First-principles data

r2SCAN+rVV10 gives a free-standing (110) film of 8 cation layers cut from polar orthorhombic (Pca21) ZrO2 (polar axis c, with 3 × (O replaced by 2 F) on each face per 37 Å² cell) (remark: not checked against measurements) a polymorph energy of the bulk from which the slab was cut, measured from the monoclinic (P21/c) bulk of 34.8 meV per cation.
r2SCAN meta-GGA predicts that interstitial Ti in zinc-blende BP [F-43m] has a Bader charge of the Ti atom in charge state +2 of 1.29 e and a Bader charge of the Ti atom in charge state -1 of 1.05 e.
r2SCAN+rVV10 predicts that a single Cu adatom on monolayer MoTe2 (remark: this method missed its lab check on barriers) has an Ed (hopping, easiest direction) of 0.386 eV.
HSE06 on r2SCAN geometries predicts that an H atom (neighbours In at 1.86 Å (which has 4 O); nearest O at 2.43 and 2.69 Å) with the most spin in its sphere at interstitial H (charge 0; as H on metal; nearest metals In at 1.9 Å, Ga at 2.5 Å, In at 3.0 Å, Zn at 3.2 Å and In at 3.3 Å) in amorphous indium gallium zinc oxide with an atomic ratio of In:Ga:Zn = 2:1:1 (remark: a learned potential made the glass; the structure isn't a minimum in HSE06; this form is never the stable one in HSE06) has a spin-up minus spin-down s-electron count in the atomic PAW sphere of 0.226 electrons.
harmonic transition-state theory on optB88-vdW//rev-vdW-DF2 predicts that SiH4* → SiH3* + H* on acac-precovered Rh(111) (1.3 acac/nm²) (1.57 nm² cell, acac: acetylacetonate) (remark: the same calculation in rev-vdW-DF2 missed its lab check on clean surfaces' barriers; the path may rise further; only an estimate, as no saddle converged; further bonds break past the saddle) has a log10 of the reactive sticking coefficient at 300 °C, neglecting site blocking by the layer of -0.3.
r2SCAN ΔSCF on HSE06 geometries predicts that an In atom (bonded to 6 O at 2.03 to 2.48 Å; 3.9 Å from the defect's centre; 3.6 Å into the amorphous InGa3Zn2O8 from the interface) at C on O's site with added H (charge +3; 0.7 Å into the amorphous InGa3Zn2O8 from the interface) in a stack of amorphous HfO2/amorphous InGa3Zn2O8 heterostructure (remark: atoms' shifts narrowly missed their lab check; one small model of the interface; includes a wider rearrangement of the stack; atoms move off their sites; a lower structure may be missing) has an In 3d BE shift (reference: mean peak position inside the amorphous InGa3Zn2O8, defect absent) of 0.44 eV.
scalar-relativistic r2SCAN predicts that the neon–vanadium neutral-atom pair in isolation (lowest electronic state found, classical scattering, repulsive part of the potential, vs. center-of-mass energy) (remark: not checked against measurements) has a momentum transfer cross-section σmt at a collision energy of 100 eV of 2.57 Å², a momentum transfer cross-section σmt at a collision energy of 300 eV of 1.36 Å², a momentum transfer cross-section σmt at a collision energy of 1000 eV of 0.655 Å² and a momentum transfer cross-section σmt at a collision energy of 3000 eV of 0.283 Å².
r2SCAN+rVV10 predicts that the etch step (*O)SiF3 + HBr(g) → *OH + SiBrF3(g) (HBr breaking the last Si-O back bond; once the site has reacted with 2 HF) on amorphous SiO2 surface bearing 4.1 OH per square nanometer (Si site, reactant r(Si-F) = 1.56, 1.57, 1.57 Å and r(Si-O) = 1.60 Å, rupture of the 1.60 Å bond, A_cell = 1.45 nm²) (remark: not checked against measurements; a better way to the gas may need less; one patch of a glass that a learned potential made; one site of one small amorphous model; the surface is metastable, as it has a lower form) has an energy required to desorb the volatile reaction product of 0.43 eV.
r2SCAN meta-GGA gives an In atom (neighbours O at 2.07, 2.10, 2.12, 2.13 and 2.15 Å; nearest metal Zn at 3.04 Å) in amorphous InZnO_x (In/Zn = 1/5) (pristine, quenched model 2) (remark: not checked against measurements; a learned potential made the glass) an In 1s binding energy shift without final-state effects, relative to the In average in the defect-free film of -0.16 eV.
HSE06 hybrid DFT gives lanthanum-doped wurtzite Ga0.75Sc0.25N (4.17% of cation sites) (cell and ions relaxed to zero stress, single Ga34Sc12La2N48 SQS cell) (remark: not checked against measurements) a thickness-mode electromechanical coupling coefficient kt² of 7.8 %.
r2SCAN+rVV10 gives a gain peak (mostly the Si-H stretch of SiH bonded to three Si) in the infrared difference spectrum (after less before, reacting groups only, field normal to the surface, 20 cm-1 line width) of the step O-H* + MoO2Cl2 → O-MoO2Cl* + HCl on Si(100)-(2×1) with 0.5 ML OH and 0.5 ML H (one of each on every dimer, OH all on one side of the row) (cell area 1.2 nm²) (remark: the product may have lower forms) a vibrational frequency in the harmonic approximation of 2173 cm^-1.
r2SCAN-D4//ωB97X-D3(BJ) predicts that the dipolar dissociation (DD) channel e⁻ + SeO3 → O⁻ + [SeO2]⁺ + e⁻ (gas phase) (remark: not checked against measurements) has a thermodynamic threshold energy at 0 K of 12.22 eV.
GGA-PBEsol predicts that pseudomorphic Ta on Al(111) (remark: the same calculation in r2SCAN+rVV10 missed its lab check on wetting) has an energy change per atom on transferring metal from its unstrained bulk to monolayer 1 (negative when it wets) of 0.82 eV, a film growth energy per atom for monolayer 2, referenced to the relaxed bulk metal of 0.00 eV, a film growth energy per atom for monolayer 3, referenced to the relaxed bulk metal of 0.17 eV, an excess surface energy of the monolayer-covered substrate over the bare substrate, bulk-metal reference of 1.88 J m-2, a monolayer binding energy per adatom, relative to atoms in vacuum, for the first ML (> 0 if bound) of 8.12 eV and a burial energy per atom of the first monolayer, below the substrate's top layer of -0.98 eV.
r2SCAN-D4/SMD//B3LYP-D4 predicts that the aqueous-phase hydrolysis of the In-Sb linkage by H3O⁺ in the InCl2(H2O)-SbH2 cluster representing InSb (3 additional explicit water molecules, 1 M etchant, hydrolysis) (remark: this method missed its lab check; no saddle was found, so a constrained structure stands in for it; includes the metal's uptake of water; the metal may hold too few waters) has a Gibbs energy of the In–Sb cleavage transition state (TS2) at 25 °C measured from the reactants at infinite separation of 62.7 kJ mol⁻¹.
PBE0-D3(BJ)/SMD//B3LYP-D4 gives the cleavage of the Ge-H bond in Ge(GeH3)3-H (Ge cluster model) by aqueous OH⁻ (explicit solvation by 3 extra waters, 1 molar etchant, direct channel, not via an adduct) (remark: this method missed its lab check) a relative Gibbs energy of the pre-reactive complex (25 °C, separated reactants as zero) of 29.4 kJ mol⁻¹, a relative Gibbs energy ΔG of the intermediate (bond cleaved, incoming group bound to the central atom, 25 °C, separated reactants as zero) of 115.1 kJ mol⁻¹, a ΔG(separated reactants → TS2) at 25 °C (H transfer) of 119.3 kJ mol⁻¹ and a free energy of the product complex with respect to the isolated reactants at 25 °C of 25.3 kJ mol⁻¹.
PBEsol on r2SCAN geometries gives an extra W atom in amorphous Ru72B28 (relaxed from the largest voids, mean over sites) (remark: the same calculation in r2SCAN missed its lab check; a learned potential made the glass; single hops understate the barrier to diffusion) a minimum single-hop barrier of 1.97 eV.
HSE06 hybrid DFT gives interstitial O paired with interstitial H in zinc-blende GeSi (an ordered alloy, charge 0, spin 1/2, about Cs symmetry, nucleus: Si with 1 H at 1.52 Å, 1 O at 1.63 Å and 2 Ge at 2.35 Å, 3.13 Å from the atom with the most spin) (remark: this charge is never the stable one; rough, as it's sensitive to the k-mesh; the isotropic part lacks core polarization) a smallest-magnitude principal value of the ²⁹Si hyperfine tensor of -9.17 MHz, a ²⁹Si principal hyperfine coupling constant (intermediate in magnitude) of -9.61 MHz and a ²⁹Si HF tensor principal value Aii (largest in magnitude) of -15.5 MHz.
HSE06 on r2SCAN+rVV10 geometries predicts that a free-standing (001) film of 6 cation layers cut from tetragonal (P42/nmc) Hf0.5Zr0.5O2 (indexed on a 3.6 × 3.6 × 5.2 Å cell, Hf and Zr in alternate planes, with 4 H2O taken up on each face per 26 Å² cell) (remark: the same calculation in r2SCAN+rVV10 missed its lab check; the film left that phase as it relaxed, and what it became depends on the search) has a ΔE_ads per H2O vs. the bare slab (exothermic if negative) of -0.865 eV.
transition-state theory on rev-vdW-DF2//r2SCAN+rVV10 gives the reaction Hf(NEtMe)4 → Hf(NEtMe)3* + NEtMe* (Hf(NEtMe)4 = tetrakis(ethylmethylamido)hafnium) at a full inhibitor layer of trimethoxy(propyl)silane (bound by Si(nPr)(OMe)3 → SiC5H13O2* + CH2O* + ½ H2; 2.0 per nm²) on bare tungsten(110) (1.48 nm² surface unit cell, gas-phase pressure of 10 Pa) (remark: not checked against measurements; from a constrained structure, not a true saddle; the inhibitors move aside, over an unknown barrier; with estimated vibrations) a lg(k/s⁻¹) for the reaction starting from the adsorbed state, 250 °C of -30.4.
r2SCAN meta-GGA predicts that a freestanding (100) thin film (t = 1.75 nm) of CoSi [P2_13] (film of 32 atomic layers, two mixed Co/Si surfaces cut 1.32 Å above the underlying Co/Si layer, current along the more poorly conducting in-plane <100> direction at 300 K, site-projected using atomic spheres) (remark: magnetic here, unlike the bulk, perhaps spuriously; functionals differ widely on its moments) has a proportion of the total ballistic conductance G_bal in atomic plane 25 from the top (a plane of silicon) of 0.4 %, a proportion of the total ballistic conductance G_bal in atomic plane 26 from the top (a plane of cobalt) of 8.8 %, a proportion of the total ballistic conductance G_bal in atomic plane 27 from the top (a plane of cobalt) of 8.9 %, a proportion of the total ballistic conductance G_bal in atomic plane 28 from the top (a plane of silicon) of 0.6 %, a proportion of the total ballistic conductance G_bal in atomic plane 29 from the top (a plane of silicon) of 0.4 % and a proportion of the total ballistic conductance G_bal in atomic plane 30 from the top (a plane of cobalt) of 11.7 %.
HSE06 hybrid DFT predicts that an Ir substitutional on Si in α-N4Si3 [P31c] (6c Wyckoff site, 4 N neighbors at an average of 1.74 Å, chemical potentials referenced to the elemental phases (Δμi = 0)) (remark: an unsure finite-size correction; a hybrid suits this metal reservoir poorly; not checked against measurements) has a formation energy (charge -5, Fermi level at VBM) of 29.56 eV.
scalar-relativistic r2SCAN gives the gallium–germanium neutral-atom pair in isolation (projectile: Ga, target: Ge at rest, energy: lab frame, scattering: classical, potential: repulsive part, state: lowest found) (remark: not checked against measurements) a Sn(E = 196 eV) of 358 eV Å², a Sn(E = 588 eV) of 686 eV Å², a Sn(E = 1960 eV) of 1270 eV Å² and a Sn(E = 5880 eV) of 1950 eV Å².
transition-state theory on r2SCAN+rVV10 predicts that a single Cu adatom on Cu(100) with 25% of the surface-layer atoms replaced by Sb (remark: not checked against measurements; the adatom is metastable, as it's lower once it enters or rearranges the surface; the added element's arrangement is assumed; the prefactor is assumed, and may be tenfold off) has a site-exchange rate per path with a top-layer atom, 25 °C of 2.6e+09 s⁻¹, a site-exchange rate per path with a top-layer atom, 100 °C of 1.1e+10 s⁻¹, a site-exchange rate per path with a top-layer atom, 250 °C of 6e+10 s⁻¹ and a site-exchange rate per path with a top-layer atom, 400 °C of 1.5e+11 s⁻¹.
harmonic transition-state theory on r2SCAN+rVV10//rev-vdW-DF2 gives CH3NC* dissociation into CH3N* and C* on the Al-terminated γ-TiAl(110) surface (remark: the same calculation in rev-vdW-DF2 missed its lab check on barriers; the slab's lower magnetic state isn't used) a log10 of the forward rate constant in s⁻¹ at 200 °C of 4.6, a log10 of the forward rate constant in s⁻¹ at 300 °C of 6.1, a log10 of the forward rate constant in s⁻¹ at 400 °C of 7.1 and a log10 of the backward rate constant in site⁻¹ s⁻¹ at 300 °C and unit coverages of -2.2.